Ni3Sn (I4/mmm) by RPA@r2SCAN -> energy relative to the Pm-3m structure 32.55 meV/atom
orthorhombic PtPd₃ (Cmmm) by HISS (remark: doubtful: it includes the strain energy of another functional's geometry) -> energy relative to the Pm-3m structure 1.38 meV/atom
PtCu3 (I4/mmm) by revTPSS (remark: doubtful: it includes the strain energy of another functional's geometry) -> energy relative to the Pm-3m structure 3.50 meV/atom
orthorhombic VZn₃ (Cmcm) by PBEsol+SOC (remark: doubtful: it includes the strain energy of another functional's geometry) -> energy relative to the Pm-3m structure 109.4 meV/atom